Simulation summary

- (101) Ca₄InSb surface in P4/mmm, film thickness 17.2 Å: r²SCAN ionization potential 2.43 eV